First-principles data

r²SCAN run on GeHfSiN4 (space group Pm) (remark: doubtful: it includes the strain energy of another functional's geometry) finished: energy of mixing from GeSi2N4 and GeHf2N4 in the Pm structure = 45.30 meV/atom